According to vdW-DF-C09, germanium monoselenide (GeSe) (I4/m) has a calculated VBM–CBM gap of 0.89 eV. Experimentally, GeSe (orthorhombic, Pnma) has a band gap of 1.16 eV.

At the PBEsol level, AlGa2N2P (P3m1) ((11-20) biaxial strain, ε = -1%) (remark: doubtful) shows an e-ph coupling constant of 0.238 and an electronic MFP λ_e (T = 300 K) of 16.33 nm.

At the TPSS level, ZrCaTeO6 (P312) shows a V/N of 14.0 Å3/atom.

At the MACE-MPA-0 (machine-learned potential) level, In2AlBNP3 (Cm) shows a V/N of 18.5 Å3/atom.

According to r2SCAN, AlGa2P2As (P-3m1) (at a pressure of 6 GPa) has a lowest optical phonon frequency at Γ (imaginary shown as negative) of 79.66 cm^-1.

At the PET-OMAD-S (machine-learned potential) level, SnGaTi4 (P-6m2) shows an incompressibility of 123 GPa.

At the r2SCAN+SOC level, ScPb (P21/m) shows a V/N of 25.0 Å3/atom.

According to r2SCAN, Ti2Cr (Cmcm) has a V/N of 15.1 Å3/atom.

At the r2SCAN+D3(BJ) level, TeI3 (Cm) shows a calculated VBM–CBM gap of 1.37 eV.

According to AM05, NiCoLa2Se6 (R-3) has a V/N of 20.5 Å3/atom.

At the MS0 level, AlWTi (I4mm) shows a V/N of 15.7 Å3/atom.

At the MEAM (force field) level, D022 VPd3 (I4/mmm) (-1% biaxial strain in the (001) plane) shows an E(ε) − E(0) of 1.101 meV/atom and a half-trace of the in-plane stress tensor (compression negative) of -1.225 GPa.

According to MACE-MPA-0 (machine-learned potential), AgLiB2Se4 (I-4) has an E_form of -0.31 eV per atom.

At the SCAN+rVV10 level, AlB3As4 (R3m) shows a V/N of 15.7 Å3/atom.

According to mBEEF, Sn2Fe3Nb2 (R3m) has an average electron effective mass of 0.37 m_e.

At the r2SCAN level, MgZrRh (P4/nmm) shows a V/N of 18.2 Å3/atom.

At the PET-MAD-S 1.6 (machine-learned potential) level, CsLiSnBr4Cl2 (C2) (-3% biaxial strain in the (001) plane) shows a lowest optical phonon frequency at Γ (imaginary shown as negative) of 30.16 cm^-1.

At the rev-vdW-DF2 level, Ga2BNP2 (Cm) shows a calculated minimum direct energy gap of 0.711 eV.

At the LDA level, CsRbLi4Bi2 (Pmm2) (remark: doubtful) shows a hole effective mass (harmonic mean over directions) of 0.178 m_e.

According to HSE06+BSE, Li2YO6I (R-3) (at 8 GPa) has a lowest direct exciton binding energy of 1.590 eV, a spectral position of the lowest-energy bright exciton of 4.552 eV and a 589 nm refractive index with excitonic contributions included of 1.950.

According to PBEsol, PdTi2Si2 (Immm) has a V/N of 14.7 Å3/atom.

At the OFR2 level, LuNaTe2 (R-3m) shows a calculated VBM–CBM gap of 1.31 eV.

At the r2SCAN+D3(BJ) level, yttrium(III) bromide (YBr3) (C2/m) shows a highest Γ-point phonon frequency of the simulation cell of 220.6 cm^-1.

According to PBEsol, Si3GeC4 (P-43m) has an arithmetic mean of the Voigt and Reuss shear moduli of 176.4 GPa, an E_VRH of 414.4 GPa, a highest Γ-point phonon frequency of the simulation cell of 801.8 cm^-1, a formation energy referenced to the F-43m phases of SiC and GeC of 5.145 meV/atom, a Poisson's ratio (Hill) of 0.175 and a Vickers hardness (empirical model) of 26.63 GPa.